Calculated properties

[PBE0-D3(BJ)//ωB97X-D3(BJ)] gas-phase dissociation AlH3(SMe2) → AlH3 + Me2S (remark: not checked against measurements): BDE at 0 K = 0.97 eV
[ωB97M-V//ωB97X-D3(BJ)] gas-phase dissociation ZnMeEt → ZnMe + C2H5 (remark: not checked against measurements): BDE at 0 K = 2.89 eV
[PBE0-D3(BJ)//ωB97X-D3(BJ)] vapor-phase W(CO)4(OH2) splitting into neutral W(CO)3(OH2) and CO fragments (remark: not checked against measurements): BDE at 0 K = 2.00 eV
[PBE0-D3(BJ)//ωB97X-D3(BJ)] gas-phase dissociation PCl2(OSiMe3) → PCl2 + OSiMe3 (remark: not checked against measurements): BDE at 0 K = 4.24 eV
[ωB97M-V//ωB97X-D3(BJ)] the gas-phase dissociation Ir(MeCp)(C2H4)2 → Ir(MeCp)(C2H4) + C2H4 (remark: not checked against measurements): BDE at 0 K = 2.07 eV
[PBE0-D3(BJ)//ωB97X-D3(BJ)] gas-phase dissociation ZrCl4(NHMe2) → ZrCl4 + HNMe2 (remark: not checked against measurements): BDE at 0 K = 1.06 eV
[B2GP-PLYP-D3(BJ)//ωB97X-D3(BJ)] gas-phase dissociation BMe2(NEt2) → BMe(NEt2) + CH3 (remark: not checked against measurements): BDE at 0 K = 4.27 eV
[PBE0-D3(BJ)//ωB97X-D3(BJ)] gas-phase dissociation TiCl2(OEt) → TiCl2 + OEt (remark: not checked against measurements; a structure keeps a stray imaginary mode): BDE at 0 K = 4.39 eV
[CCSD(T)//ωB97X-D3(BJ)] the gas-phase dissociation PCl → P + Cl (remark: not checked against measurements): BDE at 0 K = 3.19 eV
[ωB97M-V//ωB97X-D3(BJ)] the gas-phase dissociation CoOF → CoO + F (remark: not checked against measurements): BDE at 0 K = 4.92 eV
[ωB97M-V//ωB97X-D3(BJ)] gas-phase dissociation Y(MeCp)3 → Y(MeCp)2 + MeCp (remark: not checked against measurements): BDE at 0 K = 4.10 eV
[B2GP-PLYP-D3(BJ)//ωB97X-D3(BJ)] the gas-phase dissociation SnMe2(SiH3) → SnMe2 + SiH3 (remark: not checked against measurements): BDE at 0 K = 1.62 eV
[B2GP-PLYP-D3(BJ)//ωB97X-D3(BJ)] gas-phase dissociation ZnMe(NiPr2) → Zn(NiPr2) + CH3 (remark: not checked against measurements): BDE at 0 K = 3.20 eV
[ωB97M-V//ωB97X-D3(BJ)] gas-phase dissociation Ir(EtCp) → Ir + EtCp (remark: not checked against measurements; includes a large, rough spin-orbit shift): BDE at 0 K = 2.90 eV
[CCSD(T)//ωB97X-D3(BJ)] the gas-phase dissociation iPr → CH3CH + CH3, parent molecule: isopropyl radical (remark: not checked against measurements; a ground state's spin is unsure): BDE at 0 K = 4.16 eV
[CCSD(T)//ωB97X-D3(BJ)] the gas-phase dissociation BBrI2 → BI2 + Br (remark: not checked against measurements): BDE at 0 K = 4.09 eV
[B2GP-PLYP-D3(BJ)//ωB97X-D3(BJ)] the gas-phase dissociation Ta(NtBu)(NEtMe) → Ta(NEtMe) + NtBu (remark: not checked against measurements; spin-contaminated): BDE at 0 K = 6.32 eV
[ωB97M-V//ωB97X-D3(BJ)] gas-phase dissociation SiMe(NMe2)2 → Si(NMe2)2 + CH3 (remark: not checked against measurements): BDE at 0 K = 1.64 eV
[r2SCAN-D4//ωB97X-D3(BJ)] gas-phase bond fission of LuI3 yielding LuI2 + I (remark: not checked against measurements): BDE at 0 K = 3.84 eV
[r2SCAN-D4//ωB97X-D3(BJ)] gas-phase dissociation RhCp(CO) → Rh(CO) + Cp (remark: not checked against measurements; a ground state's spin is unsure): BDE at 0 K = 3.03 eV
[r2SCAN-D4//ωB97X-D3(BJ)] the gas-phase dissociation EtPO3H2 → CH3CHP(O)(OH)2 + H, parent molecule: ethylphosphonic acid (remark: not checked against measurements): BDE at 0 K = 3.97 eV
[CCSD(T)//ωB97X-D3(BJ)] gas-phase bond fission of MoCl(NH2) yielding Mo(NH2) + Cl (remark: not checked against measurements; a structure keeps a stray imaginary mode): BDE at 0 K = 4.47 eV
[r2SCAN-D4//ωB97X-D3(BJ)] the gas-phase dissociation SiH3(OPh) → SiH3 + OPh (remark: not checked against measurements): BDE at 0 K = 3.62 eV
[PBE0-D3(BJ)//ωB97X-D3(BJ)] gas-phase dissociation HfCp2(OH)2 → HfCp(OH)2 + Cp (remark: not checked against measurements): BDE at 0 K = 3.58 eV
[ωB97M-V//ωB97X-D3(BJ)] the gas-phase dissociation Se(tBu)Cl → Se(tBu) + Cl (remark: not checked against measurements): BDE at 0 K = 2.74 eV
[r2SCAN-D4//ωB97X-D3(BJ)] gas-phase bond fission of AlH(SiH3) yielding Al(SiH3) + H (remark: not checked against measurements): BDE at 0 K = 2.42 eV
[r2SCAN-D4//ωB97X-D3(BJ)] gas-phase dissociation W(C2Me2)(CO)4 → W(CO)4 + MeC≡CMe, C2Me2: 2-butyne (remark: not checked against measurements): BDE at 0 K = 2.48 eV
[B2GP-PLYP-D3(BJ)//ωB97X-D3(BJ)] gas-phase dissociation MoOCl(OMe) → MoOCl + OCH3 (remark: not checked against measurements): BDE at 0 K = 4.21 eV
[r2SCAN-D4//ωB97X-D3(BJ)] dissociation of gaseous IF into I and F atoms (remark: not checked against measurements): BDE at 0 K = 2.69 eV
[PBE0-D3(BJ)//ωB97X-D3(BJ)] the gas-phase dissociation GeI4 → GeI3 + I (remark: not checked against measurements): BDE at 0 K = 2.28 eV
[ωB97M-V//ωB97X-D3(BJ)] gas-phase dissociation ZrEtCl3 → ZrCl3 + C2H5 (remark: not checked against measurements): BDE at 0 K = 2.80 eV
[B2GP-PLYP-D3(BJ)//ωB97X-D3(BJ)] gas-phase dissociation Ru(CO)3(py) → Ru(CO)2(py) + CO, py: pyridine (remark: not checked against measurements): BDE at 0 K = 1.77 eV